YbCuBi [P6$_{3}$mc, no. 186]
functional: HSE
theoretical E$_{g}$ (with SOC): 0.00 eV